Simulation summary

Within PBEsol, FePd3Co2 in Pmm2 is found to have a longest distance from Co to its first shell of neighbours of 2.904 Å.
Within PET-OMAD-S (machine-learned potential), RuBaN3 in C2/m is found to have an elastic Debye temperature of 241.6 K.
Zr5Ge3 in P6_3/mcm (+1% biaxial strain in the (0001) plane) was studied in r2SCAN, where its volume equals 20.2 Å³/atom.
Within r2SCAN, V2ScB6 in P6_3/mmc is found to have a density of states within about 0.4 eV of the Fermi level of 0.294 states/eV per atom and an energy relative to the P6/mmm order with 50% unlike pairs of -4.473 meV/atom.
CrLiKO4 in I-4 (-1% biaxial strain in the (001) plane) was studied in HSE06, where its theoretical band gap equals 4.61 eV.
Al7Ni2Nb2Ta in Cm was studied in SCAN, where its density of states within about 0.4 eV of the Fermi level equals 0.578 states/eV per atom.
Sb2Te3 in P-3m1 was studied in M05-2X, where its theoretical smallest direct gap equals 2.613 eV.
CsKI2O6 in Pm (+0.75% biaxial strain in the (001) plane) was studied in PBEsol, where its volume equals 18.5 Å³/atom.
Within MS2, Pb7Se3Te4 in R-3m (R-3m order with 14% unlike pairs) (remark: doubtful: it includes the strain energy of another functional's geometry) is found to have an energy of formation of -0.43 eV/atom.
Within PET-OMat-S+D3(BJ) (machine-learned potential), PtSn2S6 in P-3m1 is found to have an elastic constant C44 of 14.09 GPa and a Poisson's ratio (Hill average) of 0.240.
InGa3PSb3 in Amm2 (+1.5% biaxial strain in the (100) plane) was studied in HSE06, where its theoretical smallest direct gap equals 0.404 eV and its median energy of the optical transitions equals 3.700 eV.
Within PBEsol, CuZnP2O7 in C2 is found to have a net moment of 0.09 μB/atom.
Within LDA, InGa5P6 in Pmm2 (+2.25% shear strain between [100] and [010]) (remark: doubtful) is found to have a mean electron mass of 0.19 m_e.
Sc3Zr2N4 in R-3m was studied in PBEsol, where its density of states within about 0.2 eV of the Fermi level equals 0.325 states/eV per atom.
CaSnCl4 in C2/m was studied in HSE06, where its mean electron mass equals 0.82 m_e.
Within PET-MAD-S 1.6 (machine-learned potential), Al2In2CaSrTe8 in P422 is found to have a lowest optical phonon at the zone centre (negative if imaginary) of 48.71 cm⁻¹.